With DFT-r2SCAN, we obtain for orthorhombic AlInN2 in Pna2_1, No. 33 a theoretical Eg^dir of 2.04 eV. When Al0.5In0.5N (alloy, wurtzite, P63mc) is measured, the optical gap is 2.56 eV (film, sputtered on sapphire, degenerate n-type 10^20-10^21 cm-3, Burstein-Moss shifted). Calculations on orthorhombic Nb2LiO4N in Cmcm, No. 63 with DFT-r2SCAN yield a theoretical Eg^dir of 2.54 eV. With DFT-HSE06, we obtain for monoclinic KSbO2 in C2/c, No. 15 a theoretical Eg^dir of 2.82 eV and a theoretical band-gap energy (incl. SOC) of 2.83 eV. With DFT-HSE06, we obtain for orthorhombic ZnLi2GeS4 in Pmn2_1, No. 31 a theoretical Eg^dir of 3.42 eV. Measurements on ZnLi2GeS4 (β, monoclinic, Pc) find a band gap of 3.49 eV. Calculations on monoclinic Be2GeSiAs4 in P2_1, No. 4 with DFT-HSE06 yield a theoretical Eg^dir of 1.54 eV. Calculations on monoclinic rubidium dititanate in C2/m, No. 12 with DFT-HSE06 yield a theoretical Eg^dir of 5.15 eV and a theoretical band-gap energy (incl. SOC) of 5.15 eV. Calculations on trigonal AlSc2Rb3F12 in P3_1, No. 144 with DFT-r2SCAN yield a theoretical Eg^dir of 7.12 eV. With DFT-HSE06, we obtain for Ca2BiAlO6 in P21/c a theoretical Eg^dir of 3.43 eV and a theoretical band-gap energy (incl. SOC) of 3.33 eV. Calculations on monoclinic HZO in Pc, No. 7 with DFT-HSE06 yield a theoretical Eg^dir of 5.94 eV. With DFT-r2SCAN, we obtain for LaSiBO5 stillwellite in P3_1, No. 144 a theoretical Eg^dir of 5.22 eV. With r2SCANh, we obtain for monoclinic titanium dioxide in C2/m, No. 12 a theoretical Eg^dir of 3.80 eV, a mass density of 3.75 g/cc and an energy relative to competing phases of 31 meV/atom. Measurements on TiO2 (anatase, I41/amd) find a smallest direct gap of 3.5 eV. Measurements on TiO2 (rutile, P42/mnm) find a density of 4.25 g/cm³. With DFT-HSE06, we obtain for cubic pyrochlore yttrium pyrogermanate a theoretical Eg^dir of 5.40 eV and a theoretical band-gap energy (incl. SOC) of 5.29 eV.